{"compound": "Zr3TiMo8O32", "space_group": "C2", "system": "(111) surface", "method": "DFT (r2SCAN)", "surface energy [J/m²]": 0.59}
{"compound": "(110)-oriented InKTe2 surface", "space_group": "No. 140", "method": "r2SCAN+rVV10", "surface energy [J/m²]": 0.31}
{"compound": "LiZnAsO4", "space_group": "I-4", "system": "(301) surface", "method": "r2SCAN+rVV10", "surface energy [J/m²]": 0.80}
{"compound": "(110)-oriented Al5Sc3O12 surface", "space_group": "No. 230", "method": "DFT (r2SCAN)", "surface energy [J/m²]": 2.19}
{"compound": "(10-10)-oriented Hf4InN3 surface", "space_group": "No. 194", "method": "DFT (r2SCAN)", "surface energy [J/m²]": 1.91}
{"compound": "(11-20)-oriented wurtzite cadmium(II) sulfide surface", "method": "r2SCAN+rVV10", "surface energy [J/m²]": 0.55}
{"compound": "(01-18)-oriented Al4Ir3 surface", "space_group": "No. 166", "method": "DFT (r2SCAN)", "surface energy [J/m²]": 1.93}
{"compound": "(211)-oriented AuNi4Hf surface", "space_group": "No. 216", "system": "no spin", "method": "DFT (r2SCAN)", "surface energy [J/m²]": 2.43}
{"compound": "(110)-oriented PZT 25/75 surface", "space_group": "No. 107", "method": "DFT (r2SCAN)", "surface energy [J/m²]": 1.09}
{"compound": "(011)-oriented W2ErLiO8 surface", "space_group": "No. 13", "method": "DFT (r2SCAN)", "surface energy [J/m²]": 0.58}
{"compound": "(081)-oriented V5B6 surface", "space_group": "No. 65", "method": "r2SCAN+rVV10", "surface energy [J/m²]": 3.92}
{"compound": "(010)-oriented plutonium monosilicide surface", "space_group": "No. 62", "method": "DFT (r2SCAN)", "surface energy [J/m²]": 1.24}
{"compound": "TaRhGa", "space_group": "P63/mmc", "system": "(11-24) surface", "method": "DFT (r2SCAN)", "surface energy [J/m²]": 2.08}
{"compound": "(100)-oriented CsCl-type GaRh surface", "method": "r2SCAN+rVV10", "surface energy [J/m²]": 1.86}
{"compound": "(113)-oriented NiVTa surface", "space_group": "No. 38", "system": "no spin", "method": "DFT (r2SCAN)", "surface energy [J/m²]": 2.92}
{"compound": "NiHfBr6", "space_group": "P-31c", "system": "(0001) surface", "method": "r2SCAN+rVV10", "surface energy [J/m²]": 0.11}
{"compound": "MnGa7Al24N32", "space_group": "Cm", "system": "(100) surface", "method": "DFT (r2SCAN)", "surface energy [J/m²]": 2.24}
{"compound": "(101)-oriented Tl3KSe2 surface", "space_group": "No. 12", "method": "r2SCAN+rVV10", "surface energy [J/m²]": 0.25}
{"compound": "(010)-oriented Cd11VC12N24 surface", "space_group": "No. 12", "method": "DFT (r2SCAN)", "surface energy [J/m²]": 0.56}
{"compound": "(10-14)-oriented TiUC2 surface", "space_group": "No. 166", "method": "DFT (r2SCAN)", "surface energy [J/m²]": 1.50}
{"compound": "AgCuZnSnTe4", "space_group": "I-4", "system": "(123) surface", "method": "r2SCAN+rVV10", "remark": "may be polar", "surface energy [J/m²]": 0.51}
{"compound": "(010)-oriented CdNa2Te2 surface", "space_group": "No. 72", "method": "DFT (r2SCAN)", "surface energy [J/m²]": 0.21}
{"compound": "(11-1)-oriented GaAgTeSe surface", "space_group": "No. 9", "method": "r2SCAN+rVV10", "surface energy [J/m²]": 0.45}
{"compound": "(010)-oriented Ga2BiTe3 surface", "space_group": "No. 71", "method": "RPBE", "surface energy [J/m²]": 0.06}
{"compound": "(10-11)-oriented 8H-silicon carbide surface", "method": "r2SCAN+rVV10", "remark": "may be polar", "surface energy [J/m²]": 3.94, "measured": "SiC (phase not stated): mean surface energy = 2.8 J/m² (ceramic)"}
{"compound": "(100)-oriented CoTiLiGe surface", "space_group": "No. 216", "system": "no spin", "method": "DFT-PBEsol", "remark": "may be polar", "surface energy [J/m²]": 2.20}
{"compound": "(132)-oriented Pt3Sc2Si5 surface", "space_group": "No. 36", "method": "DFT (r2SCAN)", "surface energy [J/m²]": 1.22}
{"compound": "(111)-oriented Zr3Y2Si4 surface", "space_group": "No. 92", "method": "r2SCAN+rVV10", "surface energy [J/m²]": 2.02}
{"compound": "(010)-oriented PdMg2La surface", "space_group": "No. 63", "method": "DFT (r2SCAN)", "surface energy [J/m²]": 0.96}
{"compound": "(101)-oriented Ga7Cu5Dy surface", "space_group": "No. 44", "method": "DFT (r2SCAN)", "surface energy [J/m²]": 1.03}
{"compound": "(001)-oriented WNb2 surface", "space_group": "No. 69", "method": "DFT (r2SCAN)", "surface energy [J/m²]": 2.30}
{"compound": "(10-11)-oriented Sn2AuNi surface", "space_group": "No. 164", "system": "no spin", "method": "DFT (r2SCAN)", "surface energy [J/m²]": 1.09}